DFT results

- chalcostibite CuSbS2 in Pnma, Sb on S's site, site 4c at 0.12 0.25 0.32: hybrid DFT (HSE06) (remark: further charges may be stable) transition level ε(0/-) measured from the VBM 0.49 eV, transition level ε(0/-) measured down from the CBM 1.13 eV
- tetragonal silver magnesium tin sulfide (Ag2MgSnS4) in No. 82, antisite silver on the magnesium sublattice: hybrid DFT (HSE06) transition level ε(+/0) measured from the VBM 0.05 eV, transition level ε(+/0) measured down from the CBM 1.88 eV, transition level ε(0/-) measured from the VBM 0.49 eV, transition level ε(0/-) measured down from the CBM 1.43 eV
- 3R-indium(II) selenide, bromine-for-selenium substitution, position 3a, x/a = 0, y/b = 0, z/c = 0.28: hybrid DFT (HSE06) transition level ε(+/0) measured from the VBM 1.13 eV, transition level ε(+/0) measured down from the CBM 0.02 eV
- monoclinic Cu2In2SeS3 in No. 5, copper monovacancy: DD-RSH-CAM transition level ε(0/-) measured from the VBM 0.05 eV, transition level ε(0/-) measured down from the CBM 1.45 eV
- Ba2ScO3F in I4mm, Ba vacancy, site 2a at 0 0 0: r2SCAN with HSE06 band edges transition level ε(-/2-) measured from the VBM 0.95 eV, transition level ε(-/2-) measured down from the CBM 4.09 eV
- Ba3Sc4O9 in R-3m, Sc vacancy, site 6c at 0 0 0.28: r2SCAN with HSE06 band edges (remark: further charges may be stable) transition level ε(3+/2+) measured from the VBM 0.14 eV, transition level ε(3+/2+) measured down from the CBM 4.81 eV, transition level ε(2+/+) measured from the VBM 0.59 eV, transition level ε(2+/+) measured down from the CBM 4.36 eV, transition level ε(+/3-) measured from the VBM 1.26 eV, transition level ε(+/3-) measured down from the CBM 3.70 eV
- NdEr3S6 in P21/m, N on S's site, site 2e at 0.39 0.25 0.56: r2SCAN with HSE06 band edges (remark: further charges may be stable; 4f levels left out) transition level ε(0/-) measured from the VBM 0.21 eV, transition level ε(0/-) measured down from the CBM 1.59 eV
- PbTi3O7 in P21/m, Pb on Ti's site, site 2e at 0.55 0.25 0.9: hybrid DFT (HSE06) transition level ε(0/2-) measured from the VBM 2.35 eV, transition level ε(0/2-) measured down from the CBM 0.96 eV